DFT results

formula; space group; functional; remark; elastic stiffness coefficient c33 [GPa]
ZnPd5Zr; P4/mmm; SG4; doubtful; 198.5